Relaxed structures from a DFT study of an ordered monolayer of the thiol C8H18S (R-SH → RS* + H*, R = octyl, H* on a surface anion) on bare tetragonal SrTiO3(001), SrO-ended

They can include metastable forms, forms that only their symmetry keeps from distorting, and reference structures, such as a clean host or a free molecule. Many lattices were held, and may come from another functional. Learned potentials proposed many of the starting structures, and made any amorphous part.

A slab (24 C, 54 H, 28 O, 3 S, 12 Sr and 8 Ti atoms), relaxed in rev-vdW-DF2 with the first 20 atoms held:
129
Lattice="5.5023 0 0 0 11.0046 0 0 0 42" pbc="T T F"
O 5.495 0.001 1
O 2.754 2.752 1
O 5.495 5.503 1
O 2.754 8.255 1
Sr 2.751 0.003 1.193
Sr 5.499 2.754 1.193
Sr 2.751 5.505 1.193
Sr 5.499 8.256 1.193
Ti 5.501 0.002 2.918
O 1.31 1.441 2.95
Ti 2.749 2.753 2.918
Ti 5.501 5.505 2.918
O 1.31 6.943 2.95
Ti 2.749 8.256 2.918
O 4.061 1.313 2.957
O 4.188 4.064 2.958
O 1.437 4.192 2.951
O 4.061 6.816 2.957
O 4.188 9.567 2.958
O 1.437 9.694 2.951
O 2.775 2.811 4.926
O 5.451 10.954 4.93
Sr 2.771 0.043 4.977
Sr 0.005 2.691 4.981
Sr 2.752 5.436 4.97
O 5.464 5.494 4.96
Sr 0.001 8.306 4.959
O 2.791 8.283 4.966
O 1.494 1.259 6.81
Ti 5.498 5.497 6.85
O 4.24 1.498 6.917
O 1.248 4.038 6.94
O 1.486 6.766 6.872
Ti 2.747 8.261 6.854
O 1.253 9.493 6.92
Ti 0.014 0.023 7.011
Ti 2.737 2.732 7.005
O 4.034 4.268 7.041
O 4.234 6.999 6.961
O 3.977 9.724 7.092
Sr 2.699 5.462 8.84
Sr 0.025 8.274 8.8
O 0.102 0.109 8.857
O 2.654 2.679 8.852
Sr 5.48 2.704 8.946
Sr 2.75 0.114 8.951
O 0.192 5.697 8.975
O 2.535 8.024 8.994
H 5.186 5.276 9.743
H 3.007 8.495 9.748
S 4.215 4.321 11.246
S 4.14 9.471 11.168
H 0.124 0.13 11.461
S 1.124 1.071 11.506
H 1.075 4.722 11.739
H 0.119 6.218 11.889
H 2.96 7.476 11.906
C 0.122 5.137 12.122
C 3.201 8.446 12.377
H 2.243 8.953 12.601
C 1.25 1.103 13.331
H 2.432 2.92 13.445
H 5.024 7.882 13.354
H 3.382 1.433 13.468
C 0.081 4.947 13.635
C 4.01 8.208 13.648
H 1.306 0.054 13.669
H 0.311 1.537 13.715
C 2.448 1.89 13.845
H 0.104 3.867 13.869
H 2.2 5.238 13.982
H 4.62 5.326 14.022
H 1.25 6.725 14.009
H 4.41 10.31 13.984
H 3.561 7.37 14.209
C 1.24 5.666 14.331
C 4.124 9.418 14.572
H 3.13 9.638 15.012
H 0.641 9.047 15.231
C 2.434 1.906 15.376
H 1.464 2.315 15.721
H 4.54 2.309 15.694
H 3.527 3.756 15.66
C 5.142 9.18 15.687
H 2.474 0.864 15.752
C 1.166 5.615 15.857
C 3.561 2.711 16.021
H 5.42 0.252 16.234
H 1.201 4.563 16.198
H 0.183 6.005 16.185
H 3.261 6.023 16.229
H 2.236 7.464 16.196
H 4.913 8.222 16.193
C 2.274 6.414 16.547
C 5.208 10.291 16.731
H 4.213 10.406 17.207
H 1.749 9.922 17.332
C 3.485 2.684 17.548
C 0.756 10.036 17.812
H 3.509 1.632 17.892
H 0.075 3.072 17.927
H 2.501 3.083 17.868
H 4.571 4.521 17.93
C 2.195 6.395 18.072
C 4.594 3.463 18.252
H 0.545 9.068 18.308
H 1.031 1.1 18.354
H 2.236 5.35 18.434
H 1.209 6.787 18.392
H 4.285 6.819 18.426
H 3.255 8.254 18.381
C 3.3 7.21 18.746
C 0.829 0.14 18.861
H 5.341 0.249 19.341
H 2.89 10.78 19.479
C 4.5 3.39 19.777
C 1.891 10.899 19.932
H 4.467 2.329 20.087
H 3.537 3.829 20.1
H 1.118 3.637 20.214
H 0.202 5.16 20.208
C 3.211 7.194 20.272
C 0.152 4.095 20.487
H 1.677 9.98 20.502
H 1.947 0.731 20.647
H 2.241 7.591 20.613
H 3.305 6.168 20.664
H 4.004 7.805 20.733
H 0.052 4.039 21.582

A slab (24 C, 54 H, 28 O, 3 S, 12 Sr and 8 Ti atoms), relaxed in rev-vdW-DF2 with the first 20 atoms held:
129
Lattice="5.5023 0 0 0 11.0046 0 0 0 42" pbc="T T F"
O 5.495 0.001 1
O 2.754 2.752 1
O 5.495 5.503 1
O 2.754 8.255 1
Sr 2.751 0.003 1.193
Sr 5.499 2.754 1.193
Sr 2.751 5.505 1.193
Sr 5.499 8.256 1.193
Ti 5.501 0.002 2.918
O 1.31 1.441 2.95
Ti 2.749 2.753 2.918
Ti 5.501 5.505 2.918
O 1.31 6.943 2.95
Ti 2.749 8.256 2.918
O 4.061 1.313 2.957
O 4.188 4.064 2.958
O 1.437 4.192 2.951
O 4.061 6.816 2.957
O 4.188 9.567 2.958
O 1.437 9.694 2.951
O 2.718 2.815 4.922
O 0.028 10.972 4.897
Sr 0.018 2.738 4.981
Sr 2.785 5.491 4.971
O 0.038 5.554 4.992
O 2.666 8.195 4.999
Sr 0.03 8.281 5.006
Sr 2.746 10.989 4.973
O 3.98 1.281 6.758
Ti 2.809 2.76 6.84
O 4.219 9.485 6.843
Ti 0.027 0.04 6.936
O 1.266 1.506 6.873
O 4.259 3.977 6.939
O 1.525 4.282 6.932
Ti 0.064 5.534 6.941
O 3.953 6.712 6.938
Ti 2.811 8.251 6.911
O 1.488 9.73 7.022
O 1.217 7.023 7.203
O 5.281 0.127 8.737
Sr 2.785 0.045 8.885
O 2.646 2.63 8.923
O 5.363 5.242 8.932
Sr 2.851 5.418 8.912
Sr 0.099 2.657 8.978
O 3.07 8.417 9.045
Sr 0.082 8.619 9.085
H 0.235 5.727 9.747
H 3.104 2.978 9.795
H 2.675 8.135 9.917
S 1.335 6.814 11.009
S 0.986 10.651 11.153
S 4.093 3.714 11.311
H 4.047 1.393 11.983
H 2.411 2.107 12.069
C 3.476 2.283 12.305
H 0.792 5.247 12.74
C 0.934 6.339 12.728
H 4.304 6.689 12.759
C 1.674 10.253 12.811
H 1.723 9.155 12.92
H 2.707 10.634 12.89
H 5.28 8.137 13.088
H 1.826 6.577 13.331
C 5.207 7.052 13.285
H 0.763 0.973 13.705
H 5.238 10.547 13.689
C 3.657 2.463 13.809
C 0.775 10.884 13.871
H 4.705 2.749 14.021
H 2.909 4.48 14.106
H 1.665 3.221 14.174
H 3.508 1.472 14.279
C 2.707 3.458 14.474
C 5.098 6.805 14.791
H 4.934 5.726 14.98
H 3.015 7.319 15.152
H 0.573 7.046 15.256
H 4.13 8.69 15.254
C 1.131 10.607 15.335
C 4.019 7.617 15.509
H 1.084 9.519 15.54
H 2.175 10.916 15.543
H 4.634 0.064 16
H 0.236 1.439 16.032
C 2.817 3.408 16
C 0.17 0.356 16.258
H 2.71 2.356 16.333
H 3.838 3.715 16.306
H 0.77 3.968 16.409
H 1.902 5.325 16.443
C 1.788 4.263 16.736
C 4.111 7.433 17.024
H 4.027 6.354 17.262
H 5.127 7.732 17.354
H 2.059 7.898 17.539
H 3.151 9.287 17.608
C 0.372 0.154 17.758
C 3.08 8.207 17.84
H 1.4 0.458 18.042
H 0.291 10.082 18.006
H 3.835 0.643 18.279
H 4.936 2.023 18.312
C 1.883 4.138 18.257
H 1.799 3.07 18.542
C 4.857 0.95 18.578
H 2.89 4.46 18.59
H 5.321 4.605 18.682
H 0.89 6.006 18.7
C 0.822 4.945 19.004
C 3.254 7.993 19.346
H 3.228 6.908 19.561
H 4.264 8.336 19.642
H 1.187 8.36 19.935
H 2.226 9.8 20.014
C 4.999 0.798 20.093
C 2.201 8.711 20.188
H 0.51 1.121 20.399
H 4.926 10.733 20.363
C 0.939 4.836 20.523
H 2.93 1.268 20.596
H 4.015 2.674 20.622
C 3.948 1.6 20.861
H 0.85 3.787 20.854
H 1.917 5.21 20.872
H 0.155 5.419 21.034
H 2.354 8.54 21.266
H 4.062 1.489 21.951

A slab (24 C, 54 H, 28 O, 3 S, 12 Sr and 8 Ti atoms), relaxed in rev-vdW-DF2 with the first 20 atoms held:
129
Lattice="5.5023 0 0 0 11.0046 0 0 0 42" pbc="T T F"
O 5.495 0.001 1
O 2.754 2.752 1
O 5.495 5.503 1
O 2.754 8.255 1
Sr 2.751 0.003 1.193
Sr 5.499 2.754 1.193
Sr 2.751 5.505 1.193
Sr 5.499 8.256 1.193
Ti 5.501 0.002 2.918
O 1.31 1.441 2.95
Ti 2.749 2.753 2.918
Ti 5.501 5.505 2.918
O 1.31 6.943 2.95
Ti 2.749 8.256 2.918
O 4.061 1.313 2.957
O 4.188 4.064 2.958
O 1.437 4.192 2.951
O 4.061 6.816 2.957
O 4.188 9.567 2.958
O 1.437 9.694 2.951
O 5.475 0.013 4.91
O 2.777 8.258 4.905
Sr 0.014 2.693 4.969
O 2.79 2.876 4.993
O 5.444 5.384 4.98
Sr 2.759 5.562 4.958
Sr 5.483 8.304 4.978
Sr 2.75 10.936 4.993
O 1.491 1.329 6.843
O 1.437 6.762 6.785
O 1.266 9.542 6.847
O 4.231 1.51 6.905
Ti 2.758 2.739 6.868
Ti 5.499 5.512 6.872
O 4.195 6.933 6.919
Ti 2.714 8.265 6.977
O 4.02 9.722 6.972
Ti 5.496 10.999 6.981
O 1.313 4.052 7.075
O 4.069 4.203 7.212
O 0.099 0.072 8.814
Sr 0.036 2.601 8.83
Sr 2.715 5.629 8.812
O 2.587 8.161 8.814
Sr 5.456 8.364 8.892
O 0.206 5.839 8.998
O 2.59 2.464 9.08
Sr 2.709 10.871 9.054
H 5.24 5.294 9.7
H 2.982 2.775 9.928
S 4.275 4.172 11.133
S 4.32 9.678 11.249
H 1.184 4.162 11.579
H 3.157 7.565 11.595
H 0.467 5.776 11.807
C 0.317 4.701 12.009
S 1.525 0.578 12.094
C 3.438 8.413 12.25
H 0.451 1.366 12.364
H 2.496 8.848 12.633
H 3.696 0.964 12.842
H 2.81 2.506 12.866
H 5.288 7.604 12.993
C 2.746 1.442 13.143
C 4.309 7.916 13.405
C 0.28 4.469 13.514
H 0.224 3.385 13.723
H 2.426 4.643 13.783
H 4.86 4.917 13.925
H 3.846 7.014 13.852
H 1.545 6.163 13.957
H 4.865 9.906 14.023
C 1.502 5.085 14.203
C 4.537 8.961 14.496
C 2.512 1.254 14.638
H 2.407 0.176 14.861
H 1.559 1.732 14.936
H 1.053 8.422 15.04
H 3.571 9.174 15
H 4.612 1.364 15.116
H 3.774 2.92 15.205
C 3.669 1.845 15.445
C 0.068 8.53 15.537
C 1.492 4.922 15.723
H 5.312 7.526 15.928
H 1.484 3.846 15.985
H 3.621 5.193 16
H 0.549 5.339 16.127
H 2.678 6.682 16.138
H 0.426 10.516 16.316
C 2.676 5.607 16.405
C 0.192 9.506 16.706
C 3.529 1.68 16.957
H 3.428 0.605 17.202
H 2.239 9.046 17.244
H 4.711 9.593 17.209
H 2.593 2.164 17.299
H 0.143 1.77 17.365
H 4.831 3.335 17.455
C 4.719 2.265 17.717
C 1.247 9.103 17.736
C 2.679 5.466 17.927
H 1.029 8.081 18.103
H 2.678 4.393 18.2
H 4.807 5.74 18.184
H 1.738 5.883 18.338
H 3.867 7.23 18.316
H 1.527 0.077 18.552
C 3.869 6.159 18.594
C 1.325 10.061 18.925
C 4.623 2.122 19.235
H 0.335 10.107 19.418
H 4.478 1.056 19.495
H 3.387 9.616 19.487
H 1.254 2.155 19.567
H 3.719 2.648 19.601
H 0.478 3.732 19.729
C 0.353 2.659 19.964
C 2.387 9.671 19.951
C 3.868 6.018 20.115
H 3.916 4.959 20.415
H 2.172 8.681 20.386
H 2.948 6.443 20.551
H 4.726 6.537 20.574
H 2.442 10.397 20.778
C 0.288 2.462 21.477
H 0.204 1.392 21.73
H 4.913 2.975 21.908
H 1.186 2.857 21.977

A slab (8 C, 18 H, 14 O, 1 S, 6 Sr and 4 Ti atoms), relaxed in rev-vdW-DF2 with the first 10 atoms held:
51
Lattice="5.5023 0 0 0 5.5023 0 0 0 42" pbc="T T F"
O 5.495 0.001 1
O 2.754 2.752 1
Sr 2.751 0.003 1.193
Sr 5.499 2.754 1.193
Ti 5.501 0.002 2.918
O 1.31 1.441 2.95
Ti 2.749 2.753 2.918
O 4.061 1.313 2.957
O 4.188 4.064 2.958
O 1.437 4.192 2.951
O 0.045 0.036 4.934
Sr 2.74 0.017 4.971
O 2.709 2.696 4.955
Sr 5.498 2.761 4.969
Ti 2.765 2.769 6.846
O 3.989 4.234 6.819
O 4.242 1.508 6.942
O 1.271 3.988 6.925
Ti 0.008 0.001 7.011
O 1.521 1.274 7.077
Sr 5.494 2.765 8.844
O 5.39 5.362 8.837
Sr 2.804 5.488 8.878
O 2.96 2.974 9.008
H 2.502 2.497 9.781
S 1.378 1.421 11.132
H 0.374 4.131 11.92
H 2.71 3.252 12.093
C 1.856 2.637 12.432
C 0.671 3.528 12.802
H 5.31 2.883 13.052
H 2.199 2.068 13.312
H 4.976 0.445 13.416
H 1.818 5.126 13.705
C 0.957 4.479 13.964
C 5.251 5.352 14.309
H 4.38 4.702 14.526
H 1.257 3.892 14.854
H 4.022 2.278 14.955
H 0.865 1.428 15.283
C 5.492 0.783 15.496
C 4.289 1.664 15.837
H 3.408 1.023 16.04
H 0.265 0.182 16.386
H 3.056 4.106 16.517
H 5.41 3.222 16.829
C 4.531 2.584 17.035
C 3.325 3.462 17.37
H 2.442 2.847 17.611
H 4.799 1.968 17.914
H 3.525 4.118 18.232

A slab (8 C, 18 H, 14 O, 1 S, 6 Sr and 4 Ti atoms), relaxed in rev-vdW-DF2 with the first 10 atoms held:
51
Lattice="5.5023 0 0 0 5.5023 0 0 0 42" pbc="T T F"
O 5.495 0.001 1
O 2.754 2.752 1
Sr 2.751 0.003 1.193
Sr 5.499 2.754 1.193
Ti 5.501 0.002 2.918
O 1.31 1.441 2.95
Ti 2.749 2.753 2.918
O 4.061 1.313 2.957
O 4.188 4.064 2.958
O 1.437 4.192 2.951
O 0.038 5.456 4.932
Sr 2.755 0 4.971
Sr 0.01 2.762 4.97
O 2.691 2.8 4.952
O 4.2 1.48 6.805
Ti 2.759 2.736 6.841
O 1.475 1.293 6.932
O 4.021 4.202 6.937
Ti 5.497 5.5 7.01
O 1.307 4.019 7.078
Sr 2.761 0.007 8.844
O 5.374 0.134 8.839
Sr 5.474 2.715 8.854
O 2.961 2.527 8.992
H 2.488 3.021 9.745
S 1.405 4.069 11.125
H 2.608 2.048 11.794
H 4.186 4.076 12.066
C 2.328 2.987 12.304
C 3.566 3.666 12.885
H 1.625 2.707 13.108
H 4.193 2.898 13.376
H 4.924 0.576 13.485
H 2.519 5.475 13.456
C 3.25 4.769 13.894
C 4.495 0.03 14.349
H 5.279 4.814 14.659
H 2.752 4.316 14.775
H 0.308 2.398 15.028
H 3.397 1.687 15.212
C 4.222 1.004 15.496
C 5.445 1.826 15.904
H 0.769 1.145 16.186
H 3.853 0.437 16.374
H 1.251 4.223 16.594
H 4.341 3.47 16.768
C 5.17 2.795 17.054
C 0.893 3.621 17.446
H 1.726 2.972 17.763
H 4.809 2.223 17.93
H 0.67 4.315 18.272

A slab (8 C, 18 H, 14 O, 1 S, 6 Sr and 4 Ti atoms), relaxed in rev-vdW-DF2 with the first 10 atoms held:
51
Lattice="5.5023 0 0 0 5.5023 0 0 0 42" pbc="T T F"
O 5.495 0.001 1
O 2.754 2.752 1
Sr 2.751 0.003 1.193
Sr 5.499 2.754 1.193
Ti 5.501 0.002 2.918
O 1.31 1.441 2.95
Ti 2.749 2.753 2.918
O 4.061 1.313 2.957
O 4.188 4.064 2.958
O 1.437 4.192 2.951
O 0.033 5.461 4.931
Sr 2.759 0.003 4.966
Sr 0.014 2.763 4.967
O 2.692 2.789 4.954
O 4.237 1.519 6.821
Ti 2.765 2.735 6.844
O 1.511 1.253 6.942
O 3.978 4.237 6.927
Ti 0.001 5.492 7.008
O 1.265 3.976 7.071
O 5.364 0.113 8.834
Sr 2.768 0.002 8.852
Sr 5.484 2.693 8.873
O 2.958 2.541 9.003
H 2.511 2.981 9.799
S 1.377 4.138 11.13
H 4.037 2.68 11.707
H 2.79 1.551 12.313
C 3.32 2.5 12.532
C 2.325 3.654 12.625
H 2.87 4.557 12.946
H 0.325 1.311 13.123
H 1.586 3.434 13.412
C 4.098 2.409 13.848
H 4.59 0.295 13.864
C 5.107 1.269 13.963
H 4.631 3.369 13.995
H 2.09 0.205 14.676
H 3.377 2.334 14.686
C 0.35 1.322 15.3
H 0.875 2.295 15.381
H 0.836 4.721 15.432
C 1.357 0.193 15.503
H 5.115 1.31 16.127
H 3.834 4.601 16.204
C 2.103 0.27 16.835
H 2.637 1.237 16.896
H 2.578 3.652 17.028
C 3.097 4.625 17.023
H 1.371 0.271 17.665
H 3.651 4.714 17.971
